Within RPBE on r2SCAN+rVV10 geometries, a shorted metal-ferroelectric-metal structure of Pca2_1 Hf0.5Zr0.5O2(001) with Mo(110) as top and bottom electrodes (8 cation planes thick, ordered alloy, bcc Mo strained to fit the film, abrupt single-domain model, polarization counted from cubic fluorite, with Ti in place of all the outermost cations at its top interface) (remark: not checked against measurements; such voltages were far off in lab checks, mostly with the wrong sign) is found to have a built-in bias from the top-minus-bottom electron barrier difference at zero electric displacement of 0.06 V.